Computed values

* bare Co(0001) slab, surface Co atom (bonded to 9 Co, and to C of the adsorbate; 0.1 Å above the adsorbate-free surface's top heavy atom; one of 3 alike) beside the adsorbed product of the step Mo(CO)6 → Mo(CO)5* + CO*, adsorbate coverage of 1.19 per nm²: PBEsol ΔSCF on r2SCAN+rVV10 geometries (remark: its lab check passed, but had no case like this; the product may have lower forms; about the mean of a spin-split line) E_B(Co 2p3/2) − E_B(substrate Co 2p3/2) -0.16 eV
* bare Cu(111) slab, Co atom (in C6H5CoO; bonded to 6 C, and to 3 Cu of the surface) of the adsorbed product of the step CoCp(CO)2 → Co(C5H5)(CO)* + CO*, adsorbate coverage of 1.14 per nm²: RPBE ΔSCF on r2SCAN+rVV10 geometries (remark: not checked against measurements; not fully relaxed in its magnetic state; the product may have lower forms; less sure for a transition metal in a compound) core-level Co 2p3/2 binding-energy shift (relative to Co bonded to 7 C in gaseous CoCp(CO)2, after adding the adsorbate-free surface's work function) -3.15 eV